Relaxed structures from a DFT study of the aqueous cleavage of the Ge-O bond of GeF3-OSiH3 (a cluster model of SiGe's oxide) by acid hydrolysis with H3O⁺; 3 further explicit waters

They can include metastable forms and fragments. Learned potentials proposed many of the starting structures.

An intermediate (3 F, 1 Ge, 12 H, 5 O and 1 Si atoms, charge +1, singlet), relaxed in B3LYP-D4 in a continuum of water:
22
pbc="F F F"
F 0.539 2.707 -0.72
Ge -0.312 1.271 -0.062
F -0.668 0.591 -1.679
F -0.348 1.93 1.613
O 1.213 0.273 0.204
Si 2.399 0.516 1.354
O 1.231 -1.918 -1.038
O -1.481 -0.183 0.632
O -1.254 -2.494 -0.672
O -2.072 2.277 -0.291
H 3.531 -0.351 0.954
H 1.915 0.119 2.696
H 2.818 1.936 1.37
H 1.449 -1.79 -1.98
H 1.264 -0.989 -0.558
H 0.26 -2.231 -0.974
H -1.387 -0.352 1.586
H -1.424 -1.066 0.16
H -1.425 -3.297 -0.151
H -1.821 -2.56 -1.46
H -2.291 2.51 -1.212
H -2.138 3.1 0.228

An intermediate (3 F, 1 Ge, 12 H, 5 O and 1 Si atoms, charge +1, singlet), relaxed in B3LYP-D4 in a continuum of water:
22
pbc="F F F"
F 1.777 -1.299 2.017
Ge 0.356 -0.275 1.841
F -0.46 -1.118 3.206
F 0.185 1.277 2.653
O -0.885 -0.762 0.652
Si -2.214 -1.768 0.916
O 0.012 2.567 -0.797
O -0.582 0.215 -1.766
O 1.915 -0.566 -1.773
O 1.406 0.706 0.523
H -3.136 -1.156 1.894
H -2.858 -1.869 -0.412
H -1.761 -3.098 1.375
H 0.489 3.229 -1.324
H -0.689 3.052 -0.329
H -0.461 1.198 -1.558
H -0.773 -0.195 -0.859
H 0.347 -0.123 -1.98
H 2.092 -1.522 -1.783
H 2.573 -0.166 -2.366
H 0.943 1.503 0.132
H 1.723 0.169 -0.261

An intermediate (3 F, 1 Ge, 12 H, 5 O and 1 Si atoms, charge +1, singlet), relaxed in B3LYP-D4 in a continuum of water:
22
pbc="F F F"
F 0.526 2.047 1.387
Ge 0.552 1.342 -0.262
F 0.794 0.432 -1.781
F 0.749 2.938 -1.042
O 0.322 -0.362 0.637
Si 0.288 -0.654 2.326
O -0.322 -2.303 -0.882
O -1.351 1.435 -0.444
O -2.558 -0.662 -1.054
O 2.528 1.157 0.011
H 1.565 -0.197 2.9
H -0.874 0.038 2.911
H 0.142 -2.121 2.414
H 0.117 -1.162 0.014
H -0.364 -3.172 -0.447
H 0.248 -2.42 -1.66
H -1.661 2.174 -0.997
H -1.875 0.555 -0.73
H -2.965 -0.62 -1.934
H -1.866 -1.36 -1.11
H 2.947 1.858 0.545
H 3.058 1.058 -0.801

An intermediate (3 F, 1 Ge, 12 H, 5 O and 1 Si atoms, charge +1, singlet), relaxed in B3LYP-D4 in a continuum of water:
22
pbc="F F F"
F 0.545 2.117 1.287
Ge 0.504 1.366 -0.35
F 0.711 0.378 -1.828
F 0.846 2.918 -1.182
O 0.394 -0.349 0.646
Si 0.529 -0.583 2.332
O -0.604 -2.288 -0.785
O -1.328 1.453 -0.557
O -2.533 -0.563 -1.25
O 2.515 1.135 -0.095
H 1.827 -0.04 2.767
H -0.604 0.072 3.012
H 0.47 -2.051 2.493
H 0.07 -1.133 0.089
H -0.827 -3.097 -0.293
H -0.068 -2.574 -1.544
H -1.772 1.893 0.186
H -2.016 0.357 -0.945
H -2.766 -0.497 -2.194
H -1.863 -1.31 -1.153
H 2.977 1.911 0.272
H 2.993 0.885 -0.907
